{"formula": "non-crystalline InGaZnO4 formed by cooling at 270 kelvin per picosecond", "case": "Zn atom (bonded to 4 O; 1.85 Å from the defect) at an O vacancy (charge +2; the missing O was bonded to 1 In and 2 Zn; nearest metals Zn at 1.9 Å, Zn at 2.3 Å, In at 2.4 Å, Zn at 3.3 Å and In at 3.3 Å)", "xc": "LAK on r²SCAN geometries", "remark": "such values missed their lab check; a learned potential made the glass", "⁶⁷Zn quadrupolar coupling constant C_Q [MHz]": 34.6}